Task: estimate the r2SCAN result for ZrAlB4 (Pmmm) (-1% biaxial strain in the (001) plane).
Answer: density of electronic states g(E) within roughly 0.2 eV on either side of the Fermi level 0.139 states/eV per atom